compound & space group & system & method & average DOS within approximately ±0.2 eV of the Fermi level [states/eV per atom] \\
\hline
Zr₃PtN(110) & Cmcm & 12.8 Å film & HISS & 0.473 \\